First-principles data

Q: What does r²SCAN+rVV10 shifted to the HSE06 gap give for InSnS₂ [No. 2]?
A: The zero-frequency electronic refractive index is 3.41, the ε_inf is 11.7, the index of refraction n for 589 nm light is 3.66, the zero-frequency electronic birefringence Δn(0) is 0.632, the 589 nm birefringence is 0.672 and the threshold energy for direct absorption of 1 per micrometer is 1.08 eV.

Task: estimate the r²SCAN result for CePdHg [No. 189].
Answer: formation energy from the elements -0.71 eV per atom